In$_{3}$Ga$_{2}$N$_{4}$As (Imm2) was studied in DFT-PBEsol, where its mean atomic volume equals 16 Å³ per atom.
Within PET-OMat-S (machine-learned potential), Ta$_{2}$WMo$_{2}$ (I4mm) (+0.75% (001) biaxial strain) is found to have a mean atomic volume of 17 Å³ per atom.
Within PET-OMat-S (machine-learned potential), Cu$_{2}$PbPAs (P4mm) (under an applied pressure of 2 GPa) is found to have a mean atomic volume of 20 Å³ per atom.
Within DFT-PBE, La$_{2}$TiCo$_{16}$ (R3m) is found to have a mean atomic volume of 13 Å³ per atom.